- Ti5Si2C3 MAX phase: GGA-PBEsol e-ph-limited resistivity at 300 K, minimised over current direction 11.94 μΩ·cm, resistivity anisotropy ρ_max/ρ_min 3.28, phonon-limited electrical resistivity at 77 K from the Ziman formula 1.48 μΩ·cm, phonon-limited TCR at 300 K 0.426 % per K, Drude relaxation time at 300 K 20.4 fs, ħω_p (PBEsol) 3.93 eV
- Li3Lu3Te2O12 (Ia-3d), (100) surface: r²SCAN (remark: may be polar) surface energy 1.69 J m-2
- Ba3Nb4O12 (Im-3m): r²SCAN volume per atom 14.0 Å³/atom
- W5ReC6 (P-62m), (21-30) surface: r²SCAN surface energy 4.01 J m-2
- Sr7LaPt2 (C2), compare: mixture: RPBE electronic band gap from the Hammer–Hansen–Nørskov (RPBE) functional 0.00 eV
- rhombohedral CsGeI3: r2SCAN+rVV10 net spin moment 0.00 μ_B/atom
- WSeS (P-3m1), carriers: holes: a model fitted to full electron-phonon transport (PBEsol, on bands fitted to HSE06's) maximum p-type power factor (direction-averaged, from a model fitted to full matrix elements) 17 μW/(cm K²)
- CrB4 (Immm), (110) slab, spin-restricted: r²SCAN surface energy 2.44 J m-2
- Sr2C3 (I-43d), (321) slab: r²SCAN (remark: perhaps lowered by a distortion) surface energy 0.68 J m-2
- Mg2Zn3(Br3)2(OH)8 (P-1): r2SCAN+rVV10 with independent particles and HSE06's gap, at long wavelengths static birefringence Δn (IPA) 1.338, static refractive index in the independent-particle approximation 2.21
- In2Te (P-3m1): r2SCAN+rVV10 formation energy -0.21 eV per atom [observed: In2Te (phase not stated): formation enthalpy -19 kcal/mol, or -0.275 eV/atom (298 K)]
- YbFe2F6 (P4_2/mnm): r2SCAN+U (remark: the magnetic order is undecided) largest atom-resolved magnetic moment 3.43 Bohr magnetons, magnetization 0.00 T, Fermi-level spin polarization magnitude 0.00 %, min(E_non-FM) − EFM -5 meV per magnetic atom
- Sn5Bi6 (R-3m): r²SCAN calculated density 8.75 g/cm3, energy relative to competing phases 95 meV atom⁻¹, cohesion energy 2.63 eV per atom, density of states at the Fermi level 0.53 per eV per atom
- NaMg3NbAs4 (P-43m), temperature: 600, bands: hse06, carriers: holes, doping: 19: phonons at Γ and the response to a field (r2SCAN) DC dielectric constant specified in the AMSET settings 8.1, effective POP energy 30 meV
- Na2GeS3 (Aea2): HSE calculated band gap 3.63 eV
- Li4CoH5 (I4/m): r²SCAN net spin moment 0.00 μ_B/atom
- MnAl3Sb3Se (R3m): HSE energy relative to competing phases 26 meV atom⁻¹
- NaLi11Ag6BiSb5 (P-4m2), gap: HSE06, wavelength: 365, period: 100, width: 27, height: 150: Meep, on r2SCAN with the gap of HSE06 wire-grid polarizer extinction ratio at 365 nm 54.2 dB, transmission of the wire grid at 365 nm 66 %
- CdMn3In8O16 (P-4m2): r2SCAN+U shear modulus G 53 GPa, Young's modulus 142 GPa
- Rb3TlRe4Te10 (R3): HSE calculated smallest valence-to-conduction band separation at the same k-point 1.70 eV
- Mo2AsTe4 (R-3m): r2SCAN+rVV10 formation energy -0.26 eV per atom
- magnesite (MgCO3): r²SCAN shear modulus G 72 GPa, Young's modulus 179 GPa [observed: shear modulus 68 GPa (magnesite), Young's modulus 169.7 GPa (magnesite)]
- Ag3SnGe4P6 (I-42m): r²SCAN shear modulus G 36 GPa, Young's modulus 93 GPa
- Li3SmAt6 (C2/m): r2SCAN+rVV10 volume per atom 36.6 Å³/atom